Computed values

Q: What does r2SCAN, quasi-harmonic to first order give for Zn9Mo in P-3m1?
A: The direction-averaged linear expansion coefficient αL(300 K) computed with the r2SCAN functional is 17.9 ppm/°C, the r²SCAN mean coefficient of linear thermal expansion (CLTE) between 300 and 1000 K is 18.5 ppm/°C, the average Grüneisen parameter at room temperature (r2SCAN) is 2.10 and the r2SCAN thermal pressure coefficient at room temperature is 5.87 MPa/K.

Q: What does r2SCAN+rVV10, quasi-harmonic to first order give for Bi2MgNa4 in R3m?
A: The direction-averaged linear expansion coefficient αL(300 K) computed with the r2SCAN functional is 33.9 ppm/°C and the average Grüneisen parameter at room temperature (r2SCAN) is 1.76.

Q: What does r2SCAN, quasi-harmonic to first order give for Ni2LaP2 in I4/mmm?
A: The direction-averaged linear expansion coefficient αL(300 K) computed with the r2SCAN functional is 7.8 ppm/°C, the r²SCAN mean coefficient of linear thermal expansion (CLTE) between 300 and 1000 K is 8.6 ppm/°C, the average Grüneisen parameter at room temperature (r2SCAN) is 0.99 and the r2SCAN thermal pressure coefficient at room temperature is 2.37 MPa/K.

Task: estimate the r2SCAN, quasi-harmonic to first order result for Dy2Pt4Ga3 in Cmce.
Answer: direction-averaged linear expansion coefficient αL(300 K) computed with the r2SCAN functional 12.0 ppm/°C, r²SCAN mean coefficient of linear thermal expansion (CLTE) between 300 and 1000 K 12.3 ppm/°C, average Grüneisen parameter at room temperature (r2SCAN) 2.31 and r2SCAN thermal pressure coefficient at room temperature 5.28 MPa/K